At the DD-RSH-CAM level, Rh on Ti's site in rhombohedral BaTiO3 in R3m shows a dNN(Rh–O) at q = +3 of 1.84 Å, a displacement of Rh from the lattice site in charge state +3 of 0.20 Å, a dNN(Rh–O) at q = +1 of 1.83 Å, a displacement of Rh from the lattice site in charge state +1 of 0.17 Å, a dNN(Rh–O) at q = 0 of 1.91 Å and a displacement of Rh from the lattice site in charge state 0 of 0.16 Å.

According to DFT-r2SCAN, Rh incorporated on the W sublattice (RhW) in WO3 in P21/c has a dNN(Rh–O) at q = +1 of 1.79 Å, a displacement of Rh from the lattice site in charge state +1 of 0.17 Å, a dNN(Rh–O) at q = 0 of 1.79 Å, a displacement of Rh from the lattice site in charge state 0 of 0.15 Å, a dNN(Rh–O) at q = -1 of 1.78 Å and a displacement of Rh from the lattice site in charge state -1 of 0.17 Å.

According to DFT-HSE06, Rh incorporated on the Hf sublattice (RhHf) in HfZrO4 in Cmmm has a dNN(Rh–O) at q = -2 of 2.10 Å, a displacement of Rh from the lattice site in charge state -2 of 0.00 Å, a dNN(Rh–O) at q = -3 of 2.21 Å, a displacement of Rh from the lattice site in charge state -3 of 0.00 Å, a dNN(Rh–O) at q = -5 of 1.98 Å and a displacement of Rh from the lattice site in charge state -5 of 1.28 Å.

At the DD-RSH-CAM level, Rh incorporated on the Li sublattice (RhLi) in ferroelectric LiNbO3 in R3c (remark: this charge state isn't settled) shows a dNN(Rh–O) at q = 0 of 2.27 Å, a displacement of Rh from the lattice site in charge state 0 of 0.19 Å, a dNN(Rh–O) at q = -2 of 2.00 Å and a displacement of Rh from the lattice site in charge state -2 of 0.92 Å.